First-principles data

EAM (force field) predicts that AlMo₇ (space group P4/mmm) has an elastic constant C44 of 93.01 GPa, a Poisson's ratio (Hill average) of 0.294, a longitudinal speed of sound in a polycrystal of 6.119 km/s, a transverse speed of sound in a polycrystal of 3.303 km/s and an elastic Debye temperature of 437.0 K.